Calculated properties

Task: estimate the WC result for a neutral Sb vacancy in Ag6SnSb [P4/mmm] (32-atom cell, from the pure elements) (remark: doubtful: it includes the strain energy of another functional's geometry).
Answer: formation energy 1.51 eV

Q: What does r2SCAN meta-GGA give for the (101) surface of La4PdZn [P4/mcc] (9.3 Å film)?
A: The density of states within about 0.2 eV of the Fermi level is 1.150 states/eV per atom.

Q: What does SCAN give for a neutral O vacancy (site 1 of 4) in Sn3GeO8 [Pmmm] (24-atom cell, from the pure elements) (remark: doubtful: it includes the strain energy of another functional's geometry)?
A: The formation energy is 4.68 eV.

Task: estimate the PET-OMat-S (machine-learned potential) result for Al1 Hf4 Ni1 [P4/mcc, No. 124].
Answer: elastic constant C44 41.39 GPa, Poisson's ratio (Hill average) 0.386, longitudinal speed of sound in a polycrystal 3.589 km/s, transverse speed of sound in a polycrystal 1.546 km/s and elastic Debye temperature 194.5 K

Q: What does TM give for an In1 Pd1 Pt1 Y1(110) slab [F-43m, No. 216] (9.5 Å thick layer) (remark: doubtful: it includes the strain energy of another functional's geometry)?
A: The surface energy is 1.32 J/m2.

Q: What does DFT-LDA give for a (001) slab of InSe (indium monoselenide) (~9 Å thick)?
A: The density of states within about 0.2 eV of the Fermi level is 0.384 states/eV per atom.

Q: What does r2SCAN meta-GGA give for Co1 S2 Ti6 [P-62m, No. 189]?
A: The bulk modulus is 157 GPa.

Q: What does PET-MAD-S 1.6 (machine-learned potential) give for a Ti substitutional on Zr (Ti_Zr) in 1T-zirconium ditelluride (1 in every 9 substituted) (remark: doubtful: it includes the strain energy of another functional's geometry)?
A: The substitution energy is 0.87 eV.

Task: estimate the MS-B86bl result for a neutral vacancy on the H sublattice (V_H) in H6 Pd1 Rb2 [Fm-3m, No. 225] (36-atom simulation cell).
Answer: net spin moment of the cell 0.999 μB and largest spin moment on one atom 0.347 μB

Task: estimate the HSEsol result for Ba1 Ga1 O8 P2 [P-3, No. 147].
Answer: density of states within about 0.4 eV of the Fermi level 0.475 states/eV per atom

Task: estimate the DFT (PBEsol) result for N8 Re1 Si5 [P1, No. 1] (dopants far apart) (remark: doubtful: the reference from which the result counts may be unsound).
Answer: interaction energy of the pair (negative for attraction) 0.341 eV

In the lab, NbSe2 (P63/mmc) shows a = 3.44, c = 25.24 Å (4H, phase reported at Nb excess x 0.05-0.17).
Task: estimate the rev-vdW-DF2 result for NbSe2 (niobium diselenide) [P63/mmc, No. 194].
Answer: lattice constant a 3.452 Å and lattice constant c 24.93 Å

Task: estimate the DFT (PBEsol) result for YHfNi [P4/nmm].
Answer: formation energy -0.32 eV/atom

Q: What does r2SCAN meta-GGA give for a Cu3 In1(0001) slab [P63/mmc, No. 194] (8.6 Å thick layer)?
A: The surface energy is 1.13 J/m2.

Q: What does r2SCAN meta-GGA give for a Ba2 S3 Y1(010) slab [C2/m, No. 12] (18.9 Å thick layer)?
A: The mean distance to the nearest neighbour is 2.864 Å, the distance between the film's outermost nuclei is 17.36 Å and the shortest distance between two atoms is 2.639 Å.

Q: What does PBEsol+SOC give for ordered PuSe0.75S0.25 [Pm-3m, No. 221]?
A: The magnetic moment is 2.52 μB/atom.

Q: What does r2SCAN meta-GGA give for a Co3 Ta1(0001) slab [P63/mmc, No. 194] (8.2 Å thick layer)?
A: The magnetic moment is 0.61 μB/atom.

Q: What does HSE06 hybrid DFT give for the (001) surface of Pb4CdS5 [I4/m] (8.8 Å film)?
A: The theoretical band gap is 1.84 eV.

Q: What does DFT (PBEsol) give for K substituting for Ba (14-fold site) in Ba5P4 [Cmce] (1 in 20)?
A: The theoretical widest gap near the Fermi level is 0.793 eV and the theoretical gap between filled and empty levels is 0.000 eV.

Q: What does r2SCAN meta-GGA give for As1 Bi2 O10 P1 Pb2 [P1, No. 1]?
A: The formation energy is -1.68 eV/atom.

Q: What does r2SCAN meta-GGA give for neutral interstitial F (F_i) in NaNbO3 (sodium niobium oxide) [R3c, No. 161] (40-atom simulation cell)?
A: The net spin moment of the cell is 1 μB and the largest spin moment on one atom is 0.521 μB.

Q: What does HSE06 hybrid DFT give for an O1 Ti2 Zn1(001) slab [Cmcm, No. 63] (10.3 Å thick layer)?
A: The work function is 3.66 eV.

Task: estimate the HSE06 hybrid DFT result for the (100) surface of CsAuH3 [I4/mmm] (12.5 Å film).
Answer: ionization potential 5.85 eV

Task: estimate the DFT (PBEsol) result for a neutral vacancy on the C sublattice (V_C) in C1 Ga1 Hf3 [Cmcm, No. 63] (30-atom supercell, elemental reference states).
Answer: formation energy 2.88 eV